First-principles data

[SevenNet-l3i5 (machine-learned potential)] In₂GaSbAs₂ (11-20) in P3m1, film 6.6 angstroms in thickness: E_surf = 0.43 J m⁻²
[MACE-MPA-0 (machine-learned potential)] hcp Co in P63/mmc, (0001) surface, 12.1 Å film: E_surf = 2.27 J m⁻²; vs experiment: Co (β (HCP), P63/mmc): mean surface energy 2.1 J/m²